| Compound | Symmetry | System | Theory | Remark | Surface energy [J/m²] |
|---|---|---|---|---|---|
| LaRhSi3 | I4mm | (100) surface, 6.4 Å film | GGA-PBEsol | doubtful: it includes the strain energy of another functional's geometry | 1.44 |
| TlVO3 | Pbcm | (010) surface, 21.9 Å film | PET-MAD-S 1.6 (machine-learned potential) | - | 0.27 |
| Sc4YN5 | C2/m | (100) surface, 4.7 Å film | GGA-PBE | - | 3.03 |
| (10-10)-oriented MnNbP2 surface | P-3m1, no. 164 | 11.3 Å thick film | PET-OMat-S (machine-learned potential) | - | 1.37 |
| (001)-oriented C11b niobium disilicide surface | - | 16.3 Å thick film | r²SCAN | doubtful: it includes the strain energy of another functional's geometry | 1.81 |
| (010)-oriented Al3PAsSb surface | Cm, no. 8 | 4.1 Å thick film | GGA-PBE | doubtful: it includes the strain energy of another functional's geometry | 0.56 |
| (11-20)-oriented ordered MgSe0.25Te0.75 surface | P3m1, no. 156 | 4.5 Å thick film | MACE-MPA-0+D3(BJ) (machine-learned potential) | - | 0.44 |
| (100)-oriented cristobalite-type boron arsenate surface | - | 9.0 Å thick film | GGA-PBEsol | - | 1.38 |
| (11-20)-oriented SrPtZnGa surface | R3m, no. 160 | 4.4 Å thick film | r2SCAN+SOC | doubtful: it includes the strain energy of another functional's geometry | 0.92 |
| TiGeO4 | Cmmm | (010) surface, 9.6 Å film | GGA-PBEsol | - | 1.14 |
| (001)-oriented tetragonal scheelite bismuth vanadate surface | I41/a, no. 88 | 8.7 Å thick film | optB86b-vdW | doubtful: it includes the strain energy of another functional's geometry | 0.66 |
| (010)-oriented K2PdO2 surface | Immm, no. 71 | 7.9 Å thick film | GGA-PBEsol | - | 0.60 |